Computed values

DFT (PBEsol) gives ZnO (+0.75% biaxial strain in the (0001) plane) a hole effective mass (harmonic mean over directions) of 0.406 m₀, an elastic strain energy of 0.531 meV/atom and a mean biaxial stress (tension positive) of 1.605 GPa. In experiments on unstrained ZnO (wurtzite, P63mc), the hole mass is 0.59 m_e. DFT (PBEsol) gives Zn2STe in R3m (-0.5% uniaxial strain along [0001]) (remark: doubtful: the gap is so narrow that the bands may be inverted) a hole effective mass (harmonic mean over directions) of 0.189 m₀. DFT (PBE) gives Pb3CdSe4 in R-3m a hole effective mass (harmonic mean over directions) of 0.229 m₀. r2SCAN meta-GGA gives Al2GaN3 in P-3m1 (remark: doubtful) a hole effective mass (harmonic mean over directions) of 1.029 m₀. DFT-LDA gives MgZnSSe in P3m1 (at 1.5 GPa) a hole effective mass (harmonic mean over directions) of 0.493 m₀. AM05 predicts that La2Se2S in P-3m1 has a hole effective mass (harmonic mean over directions) of 0.385 m₀. DFT-LDA predicts that GaAl3N4 in P-4m2 (remark: doubtful) has a hole effective mass (harmonic mean over directions) of 0.621 m₀. DFT (PBEsol) gives SrAlGeH in P3m1 (+1% biaxial strain in the (0001) plane) a hole effective mass (harmonic mean over directions) of 0.609 m₀, a Voigt–Reuss–Hill shear modulus of 41.09 GPa, an isotropic Young's modulus in the Voigt–Reuss–Hill (VRH) scheme of 96.15 GPa, a second-order elastic constant C11 of 135.5 GPa and a second-order elastic constant C12 of 32.91 GPa.